{"formula": "W2Ru3Ir3", "sg": "Amm2", "xc": "optB86b-vdW", "mean density of states in a window of roughly ±0.2 eV centred on EF [states/eV per atom]": 0.535}
{"formula": "Ti4W", "sg": "R-3m", "xc": "DFT-LDA", "mean density of states in a window of roughly ±0.2 eV centred on EF [states/eV per atom]": 1.343}
{"formula": "TiSe2", "sg": "P6_3mc", "case": "-0.8% biaxial strain in the (0001) plane", "xc": "r2SCAN meta-GGA", "mean density of states in a window of roughly ±0.2 eV centred on EF [states/eV per atom]": 0.274}
{"formula": "HfTiNbAu", "sg": "P4mm", "xc": "M06-SX", "mean density of states in a window of roughly ±0.2 eV centred on EF [states/eV per atom]": 0.600, "average Fermi velocity [10⁵ m/s]": 6.366}
{"formula": "Ta2Ru3", "sg": "I4/mmm", "xc": "WC", "mean density of states in a window of roughly ±0.2 eV centred on EF [states/eV per atom]": 0.698}
{"formula": "Ti2RhNi", "sg": "P4/mmm", "case": "on the lattice of Sc2RhNi", "xc": "r2SCAN meta-GGA", "mean density of states in a window of roughly ±0.2 eV centred on EF [states/eV per atom]": 1.471, "average Fermi velocity [10⁵ m/s]": 2.582}
{"formula": "Ni2AgSb", "sg": "Fm-3m", "case": "on the lattice of Ni2CuSb", "xc": "BEEF-vdW", "mean density of states in a window of roughly ±0.2 eV centred on EF [states/eV per atom]": 0.495, "average Fermi velocity [10⁵ m/s]": 6.422, "largest local magnetic moment (spin contribution) [μB]": 0.000}
{"formula": "Ba2CuNiGe6", "sg": "Amm2", "case": "at 2 GPa", "xc": "DFT (PBEsol)", "mean density of states in a window of roughly ±0.2 eV centred on EF [states/eV per atom]": 0.321}
{"formula": "ScTa5", "sg": "Cmmm", "xc": "HSE06 hybrid DFT", "mean density of states in a window of roughly ±0.2 eV centred on EF [states/eV per atom]": 1.072}
{"formula": "Ti3Pb", "sg": "P6_3/mmc", "xc": "PBEsol+SOC", "mean density of states in a window of roughly ±0.2 eV centred on EF [states/eV per atom]": 1.201}
{"formula": "La3NiAg2", "sg": "P4/mmm", "xc": "WC", "mean density of states in a window of roughly ±0.2 eV centred on EF [states/eV per atom]": 1.083}
{"formula": "BaZn2GeSi", "sg": "I4mm", "xc": "HSE06 hybrid DFT", "mean density of states in a window of roughly ±0.2 eV centred on EF [states/eV per atom]": 0.141, "G_VRH [GPa]": 34.03, "Hill-averaged Young's modulus [GPa]": 85.93, "elastic modulus C11 [GPa]": 116.4, "elastic modulus C12 [GPa]": 31.26, "elastic modulus C13 [GPa]": 37.88}
{"formula": "1T-TaS2", "sg": "P-3m1", "case": "+2.4% biaxial strain in the (0001) plane", "xc": "r2SCAN meta-GGA", "mean density of states in a window of roughly ±0.2 eV centred on EF [states/eV per atom]": 0.624, "average Fermi velocity [10⁵ m/s]": 4.536}
{"formula": "Cu2ZnGeSe2Te2", "sg": "Fmm2", "xc": "r2SCAN meta-GGA", "mean density of states in a window of roughly ±0.2 eV centred on EF [states/eV per atom]": 0.075}
{"formula": "CaPtLi2", "sg": "P4/mmm", "xc": "BLYP", "mean density of states in a window of roughly ±0.2 eV centred on EF [states/eV per atom]": 0.321, "ħω_p (directional average) [eV]": 4.023, "in-plane Drude plasma frequency [eV]": 3.653, "intraband plasma frequency ωp (E ∥ c) [eV]": 4.676, "ρ × λ (directional average) [10⁻¹⁶ Ω m²]": 20.95, "basal-plane resistivity scaling figure of merit (ρ0λ) [10⁻¹⁶ Ω m²]": 27.11}
{"formula": "Au2AgZn", "sg": "P4/mmm", "case": "at 9 GPa", "xc": "HISS", "mean density of states in a window of roughly ±0.2 eV centred on EF [states/eV per atom]": 0.222, "average Fermi velocity [10⁵ m/s]": 12.97}
{"formula": "Pd2CuSn4", "sg": "R-3m", "case": "+1.6% biaxial strain in the (10-10) plane, other dimensions held", "xc": "DFT (PBEsol)", "mean density of states in a window of roughly ±0.2 eV centred on EF [states/eV per atom]": 0.385, "strain energy [meV per atom]": 6.695, "half-trace of the in-plane stress tensor (compression negative) [GPa]": 3.122}
{"formula": "ZrIr2Zn", "sg": "P4/mmm", "case": "+0.75% biaxial strain in the (110) plane", "xc": "HSE06 hybrid DFT", "mean density of states in a window of roughly ±0.2 eV centred on EF [states/eV per atom]": 0.166, "average Fermi velocity [10⁵ m/s]": 5.597, "strain energy [meV per atom]": 2.296, "half-trace of the in-plane stress tensor (compression negative) [GPa]": 3.030}
{"formula": "Sr6AsN", "sg": "C2/m", "case": "-3% uniaxial strain along [100], other dimensions held", "xc": "r²SCAN+D3(BJ)-ATM", "mean density of states in a window of roughly ±0.2 eV centred on EF [states/eV per atom]": 0.765, "strain energy [meV per atom]": 5.679, "applied uniaxial stress (σ > 0 for tension) [GPa]": -1.539}
{"formula": "NiCuTe", "sg": "P4/nmm", "xc": "r²SCAN+rVV10", "mean density of states in a window of roughly ±0.2 eV centred on EF [states/eV per atom]": 0.461}
{"formula": "BaMgAlSn2", "sg": "I-4m2", "case": "+0.75% shear strain between [001] and [100]", "xc": "TASK", "mean density of states in a window of roughly ±0.2 eV centred on EF [states/eV per atom]": 0.349}
{"formula": "ZrZnCu4", "sg": "F-43m", "case": "on the lattice of ZrAuCu4", "xc": "OFR2", "mean density of states in a window of roughly ±0.2 eV centred on EF [states/eV per atom]": 0.266}
{"formula": "Al2BiSbTe4", "sg": "P2/m", "xc": "DFT-LDA", "mean density of states in a window of roughly ±0.2 eV centred on EF [states/eV per atom]": 0.469}
{"formula": "Ag2InSn", "sg": "Amm2", "xc": "optB88-vdW", "mean density of states in a window of roughly ±0.2 eV centred on EF [states/eV per atom]": 0.326, "average Fermi velocity [10⁵ m/s]": 9.742}